Computed values

Task: estimate the r2SCAN result for K$_2$HfTe$_3$O$_{12}$ (space group R$\bar{3}$m).
Answer: electron density-of-states effective mass 0.42 m_e, effective DOS N$_c$ (T = 300 K) 6.8e+18 cm^-3, CB1–CB2 separation 3.14 eV, hole effective mass 3.0 m_e, hole DOS mass m$_{dh}$ 8.8 m_e and N$_V$ (300 K) 6.5e+20 cm^-3

Q: What does r2SCAN give for AgPtIO$_6$ (space group P$\bar{3}$1c)?
A: The electron density-of-states effective mass is 0.63 m_e, the effective DOS N$_c$ (T = 300 K) is 1.3e+19 cm^-3, the CB1–CB2 separation is 0.77 eV, the hole effective mass is 2.0 m_e, the hole DOS mass m$_{dh}$ is 4.0 m_e and the N$_V$ (300 K) is 2e+20 cm^-3.

Q: What does r2SCAN+U+rVV10 give for TlNiInBr$_6$ (thallium nickel indium bromide) (space group P312)?
A: The electron density-of-states effective mass is 5.8 m_e, the effective DOS N$_c$ (T = 300 K) is 3.5e+20 cm^-3, the energy separation to the next conduction band of the same spin is 0.00 eV, the hole effective mass is 0.97 m_e, the hole DOS mass m$_{dh}$ is 1.5 m_e and the N$_V$ (300 K) is 4.7e+19 cm^-3.

Q: What does r2SCAN give for CuGaCl$_4$ (copper gallium chloride) (space group P$\bar{4}$2c)?
A: The electron density-of-states effective mass is 0.51 m_e, the effective DOS N$_c$ (T = 300 K) is 9.3e+18 cm^-3, the CB1–CB2 separation is 0.79 eV, the hole effective mass is 16 m_e, the hole DOS mass m$_{dh}$ is 9.8 m_e and the N$_V$ (300 K) is 7.7e+20 cm^-3.